Simulation summary

formula & symmetry & case & functional & remark & result \\
\hline
an adlayer of Cp on Al/Cu-terminated η2-CuAl(001) (axes b < c < a) & - & 1.48 nm² cell & r2SCAN+rVV10//rev-vdW-DF2 & not checked against measurements & E$_{f}$ per adsorbate at 4.7 nm⁻² (average, referenced to CH$_{4}$(g) and H$_{2}$(g)) 6.36 eV \\
clean GaN(10-10) slab & - & N atom (bonded to 2 C, and to Ga of the surface) of intact adsorbed pyridine, adsorbate coverage of 1.01 per nm² & r2SCAN ΔSCF on r2SCAN+rVV10 geometries & its lab check passed, but had no case like this & initial-state N 1s chemical shift referenced to the substrate signal 2.63 eV \\
orthorhombic Hf$_{0.5}$Zr$_{0.5}$O$_{2}$(100) film on an amorphous SiO$_{2}$ substrate & - & Hf atom (bonded to 6 O at 2.06 to 2.30 Å; 2.1 Å from the defect's centre; 4.0 Å into the orthorhombic Hf0.5Zr0.5O2 from the interface) at an O vacancy (charge -2; 4.5 Å into the orthorhombic Hf0.5Zr0.5O2 from the interface) in a stack & HSE06 ΔSCF & atoms' shifts narrowly missed their lab check; one small model of the interface; the alloy is an ordered stand-in; the frozen core made Hf's shifts 21% too large in test molecules & Hf 4f chemical shift relative to the same atom in the absence of the defect -1.03 eV \\
tantalum & Im-3m & S interstitial at the 1/2⟨111⟩ edge dislocation, 1/2⟨111⟩(110) slip system, dislocation line along ⟨112⟩, one defect every 8.0 Å along the dislocation & PBEsol & the same calculation in r2SCAN missed its lab check & binding energy to the dislocation (positive = attractive) 1.57 eV \\
amorphous gallium zinc oxide with an atomic Ga:Zn ratio of 1:1 & - & O atom (neighbours Ga at 1.83 Å (which has 4 O), Ga at 1.93 Å (4 O), Ga at 1.97 Å (4 O); 2.11 Å from the defect) at an O vacancy (charge +2; the missing O was bonded to 2 Ga and 1 Zn; nearest metals Ga at 1.8 Å, Zn at 2.5 Å, Ga at 2.6 Å, Ga at 2.7 Å and Ga at 3.4 Å) & LAK on r2SCAN geometries & such values missed their lab check; a learned potential made the glass; includes a lasting rearrangement of the glass & C_Q(¹⁷O) 5.35 MHz; asymmetry parameter η of the electric field gradient tensor 0.19 \\
α-Al2O3 & R-3c & Ge on Al's site next to Y on Al's site, charge 0, spin 1/2, about C3 symmetry, nucleus: Al with 6 O at 1.83 to 2.00 Å, 3.6 Å from the atom with the most spin, mean of 3 alike & DD-PBE0 on HSE06 geometries & this charge is never the stable one; the isotropic part lacks core polarization & isotropic hyperfine parameter a for ²⁷Al 7.17 MHz; ²⁷Al anisotropic hyperfine constant b (A∥ = a + 2b) 0.72 MHz \\
amorphous oxide with a metal composition of In:Ga:Zn = 5:1:6 & - & O atom (bonded to 2 In, 1 Ga and 1 Zn; 3.28 Å from the defect) at an O vacancy (charge 0; the missing O was bonded to 2 In and 2 Zn; nearest metals In at 1.6 Å, In at 1.9 Å, Zn at 2.3 Å, Zn at 2.7 Å and Zn at 2.9 Å) & HSE06 on r2SCAN geometries & such values missed their lab check; a learned potential made the glass & C_Q(¹⁷O) 3.55 MHz \\
magnesium oxide & - & $\mathrm{Zr_{Mg}}$, charge +1, spin 1/2, about D4h symmetry, nucleus: Zr with 6 O at 2.10 to 2.18 Å, part of the defect and with the most spin & PBEsol on HSE06 geometries & hardly checked against measurements for such a metal; much of the isotropic part may be the PAW potential's error; the isotropic part is numerically unsure by about 3 MHz; the orbital term is left out, and may be large; the isotropic part lacks core polarization & a$_{iso}$(⁹¹Zr) 89.8 MHz \\
amorphous indium gallium oxide with an atomic In:Ga ratio of 3:1 & - & O atom (neighbours In at 2.06 Å (which has 6 O), In at 2.11 Å (6 O), In at 2.20 Å (6 O), In at 2.27 Å (5 O)), non-defective cell, melt-quench realization 5 & r²SCAN & not checked against measurements; a learned potential made the glass & initial-state O 1s core-level shift (CLS) from the mean O binding energy in the defect-free film 0.25 eV \\
an S vacancy with added NH near the interface of amorphous Al2O3 on monolayer MoS2 & - & 1.5 Å into the monolayer MoS2 from interface 1 & r2SCAN+rVV10 & one site in one model; one charge is only metastable; the passivant doesn't stay bonded at the defect; the same calculation in HSE06 missed its lab check & (+1/0) charge transition level above the VBM of monolayer MoS$_{2}$ -0.02 eV \\
gas-phase abstraction reaction of SiH$_{2}$Cl$_{2}$ with GeH$_{3}$ to give SiH$_{2}$Cl and GeH$_{3}$Cl & - & - & PBE0-D3(BJ)//ωB97X-D3(BJ) & - & ΔH$_{rxn}$ at 298 K 48.1 kJ mol⁻¹ \\
(010)-oriented β-Ga$_{2}$O$_{3}$ with a hydroxylated surface (terminal OH: 5.8 × 10¹⁴ cm⁻², bridging OH: 5.8 × 10¹⁴ cm⁻²) & - & C atom (in CH3O3S; bonded to 3 H and S) of the adsorbed product of the step OH* + MeSO3H → O3SMe* + H2O, adsorbate coverage of 0.73 per nm² & HSE06 ΔSCF on r2SCAN+rVV10 geometries & its lab check passed, but had no case like this; the product may have lower forms & C 1s core-level binding energy (CLBE, from the surface's pre-adsorption vacuum level, aligned to one measured peak) 290.78 eV \\